DFT results

With r²SCAN, we obtain for FePaSb in F-43m, No. 216 a density ρ of 10.63 g cm⁻³, a decomposition energy ΔEd (compound minus competing phases) of 91 meV/atom and a cohesive energy of the solid of 4.85 eV atom⁻¹.

Calculations on SnGe4Se5 in Pnma, No. 62 with r²SCAN+rVV10 yield a density ρ of 5.48 g cm⁻³, a decomposition energy ΔEd (compound minus competing phases) of 25 meV/atom and a cohesive energy of the solid of 3.59 eV atom⁻¹.

Calculations on BiTlSe2 in Fd-3m, No. 227 with r²SCAN yield a density ρ of 7.94 g cm⁻³, a decomposition energy ΔEd (compound minus competing phases) of 13 meV/atom and a cohesive energy of the solid of 2.85 eV atom⁻¹.

Calculations on Cu5S2Cl3 in P3m1, No. 156 with r²SCAN yield a density ρ of 4.33 g cm⁻³, a decomposition energy ΔEd (compound minus competing phases) of 4 meV/atom, a cohesive energy of the solid of 3.42 eV atom⁻¹ and a D(EF) of 0.63 per eV per atom.

Calculations on Ta4CN4 in I4/m, No. 87 with r²SCAN yield a density ρ of 12.70 g cm⁻³, a decomposition energy ΔEd (compound minus competing phases) of 125 meV/atom, a cohesive energy of the solid of 7.59 eV atom⁻¹ and a D(EF) of 0.12 per eV per atom.

Calculations on WTi3C4 in I4/mmm, No. 139 with r²SCAN yield a density ρ of 7.71 g cm⁻³, a cohesive energy of the solid of 7.35 eV atom⁻¹ and a D(EF) of 0.271 per eV per atom.

Calculations on Na2TaWO6 in R32 with r²SCAN yield a density ρ of 7.21 g cm⁻³, a decomposition energy ΔEd (compound minus competing phases) of 14 meV/atom, a cohesive energy of the solid of 6.09 eV atom⁻¹ and a D(EF) of 0.17 per eV per atom.

As measured, MgS (Fm-3m) has a density of 2.68 g/cm³ (cubic, theoretical density). Calculations on niningerite (MgS) with r²SCAN+U+rVV10 yield a density ρ of 2.68 g cm⁻³.

With r²SCAN, we obtain for In9Ni2K in P6/mmm, No. 191 a density ρ of 6.88 g cm⁻³, a decomposition energy ΔEd (compound minus competing phases) of 11 meV/atom, a cohesive energy of the solid of 2.84 eV atom⁻¹ and a D(EF) of 0.30 per eV per atom.

With r²SCAN, we obtain for Al6HgBa4O14 in I-42m, No. 121 a density ρ of 4.25 g cm⁻³, a decomposition energy ΔEd (compound minus competing phases) of 52 meV/atom and a cohesive energy of the solid of 5.82 eV atom⁻¹.

With r²SCAN, we obtain for Sn2Mn2LaSr in P4mm, No. 99 a density ρ of 5.83 g cm⁻³, a decomposition energy ΔEd (compound minus competing phases) of 45 meV/atom, a cohesive energy of the solid of 3.65 eV atom⁻¹ and a D(EF) of 0.61 per eV per atom.

With r²SCAN, we obtain for GaMg4LiSi in P4/mmm, No. 123 a density ρ of 2.48 g cm⁻³, a cohesive energy of the solid of 2.46 eV atom⁻¹ and a D(EF) of 0.144 per eV per atom.

With r²SCAN, we obtain for AlTi2B2N2 in R-3m, No. 166 a density ρ of 4.66 g cm⁻³, a decomposition energy ΔEd (compound minus competing phases) of 145 meV/atom, a cohesive energy of the solid of 6.34 eV atom⁻¹ and a D(EF) of 0.17 per eV per atom.

Calculations on ZrMg4 in P-6m2, No. 187 with r²SCAN yield a density ρ of 2.80 g cm⁻³, a cohesive energy of the solid of 2.49 eV atom⁻¹ and a D(EF) of 0.556 per eV per atom.

With r²SCAN, we obtain for NaHf2BO2 in P-3m1 a density ρ of 9.16 g cm⁻³, a decomposition energy ΔEd (compound minus competing phases) of 92 meV/atom, a cohesive energy of the solid of 6.36 eV atom⁻¹ and a D(EF) of 0.15 per eV per atom.

Calculations on CoLaN2 in I-42d, No. 122 with r²SCAN yield a density ρ of 7.09 g cm⁻³, a decomposition energy ΔEd (compound minus competing phases) of 222 meV/atom, a cohesive energy of the solid of 5.14 eV atom⁻¹ and a D(EF) of 0.37 per eV per atom.

Calculations on RhAcLa2O7 in Cmcm, No. 63 with r²SCAN yield a density ρ of 7.34 g cm⁻³, a decomposition energy ΔEd (compound minus competing phases) of 18 meV/atom and a cohesive energy of the solid of 6.14 eV atom⁻¹.

Calculations on Al3CuAs2Te2 in P-4m2, No. 115 with r²SCAN yield a density ρ of 4.56 g cm⁻³, a decomposition energy ΔEd (compound minus competing phases) of 16 meV/atom and a cohesive energy of the solid of 3.63 eV atom⁻¹.

With r²SCAN, we obtain for TaRbTeO6 in Imma, No. 74 a density ρ of 5.99 g cm⁻³, a decomposition energy ΔEd (compound minus competing phases) of -80 meV/atom and a cohesive energy of the solid of 5.26 eV atom⁻¹.

With r²SCAN, we obtain for Al2BeSiN4 in Pc, No. 7 a density ρ of 3.27 g cm⁻³, a decomposition energy ΔEd (compound minus competing phases) of 19 meV/atom and a cohesive energy of the solid of 5.85 eV atom⁻¹.

Calculations on BeGeN2 in I-42d with r²SCAN yield a density ρ of 4.95 g cm⁻³, a decomposition energy ΔEd (compound minus competing phases) of -158 meV/atom and a cohesive energy of the solid of 5.07 eV atom⁻¹.

Calculations on Ca3MgAl6O12 in R3m with r²SCAN yield a density ρ of 2.39 g cm⁻³, a decomposition energy ΔEd (compound minus competing phases) of 86 meV/atom and a cohesive energy of the solid of 6.00 eV atom⁻¹.

With r²SCAN+rVV10, we obtain for As2TeO8 in P41, No. 76 a density ρ of 5.13 g cm⁻³, a decomposition energy ΔEd (compound minus competing phases) of 37 meV/atom and a cohesive energy of the solid of 3.99 eV atom⁻¹.

With r²SCAN+rVV10, we obtain for W2Sc2Sr2BaKO12 in P-4m2, No. 115 a density ρ of 6.39 g cm⁻³, a decomposition energy ΔEd (compound minus competing phases) of -9 meV/atom, a cohesive energy of the solid of 6.46 eV atom⁻¹ and a D(EF) of 0.22 per eV per atom.